Task: estimate the PBE+D3(BJ) result for ordered As2S1.5Te1.5 (R3m, No. 160) (remark: doubtful: the gap is so narrow that the bands may be inverted).
Answer: electron effective mass 0.23 m_e

Task: estimate the rev-vdW-DF2 result for ScGe2SbTe5 (P3m1, No. 156) (remark: doubtful).
Answer: electron effective mass 0.26 m_e

Q: What does r²SCAN give for GeCP2H5I3 (Amm2, No. 38)?
A: The electron effective mass is 0.41 m_e.

Task: estimate the GLLB-SC result for WMo3Se8 (Pmm2) (+1.5% biaxial strain in the (010) plane).
Answer: electron effective mass 0.68 m_e